First-principles data

Formula; Symmetry; System; Functional; Remark; Surface energy [J/m2]
zincite (ZnO); -; (10-10) slab, film thickness 8.4 Å; DFT-LDA; -; 1.41
AlVC2(10-10) surface; P63mc, no. 186; film thickness 14.3 Å; DFT (PBEsol); -; 1.93
Cd5S4Se; R3m; (11-20) surface, 4.2 Å film; PET-OMAD-S (machine-learned potential); -; 0.34
Cu2O(1 1 1) surface; Pn-3m, no. 224; film thickness 12.5 Å; PET-OMAD-S (machine-learned potential); -; 0.85
tetragonal beta-Bi2O3(0 0 1) surface; -; film thickness 5.5 Å; optB88-vdW; doubtful: it includes the strain energy of another functional's geometry; 0.72
Ni2H(11-20) surface; R-3m, no. 166; film thickness 3.8 Å; DFT (PBE); -; 1.94
MnFe3(0 1 0) surface; Cmmm, no. 65; film thickness 3.9 Å; DFT (PBEsol); doubtful; 2.78
FeB-type YNi(0 0 1) surface; Pnma, no. 62; film thickness 10.8 Å; DFT (PBEsol); -; 1.44
rock-salt LaSe(1 1 0) surface; -; film thickness 12.7 Å; DFT (PBE); doubtful: it includes the strain energy of another functional's geometry; 0.79
Ge2BiSbTe5; Cm; (010) surface, 9.1 Å film; PET-MAD-S 1.6 (machine-learned potential); -; 0.22
zinc-blende BAs(1 1 0) surface; -; film thickness 13.5 Å; LAK; doubtful: it includes the strain energy of another functional's geometry; 1.61
BaAlSiH(11-20) surface; P3m1, no. 156; film thickness 10.8 Å; r2SCAN meta-GGA; doubtful: it includes the strain energy of another functional's geometry; 0.84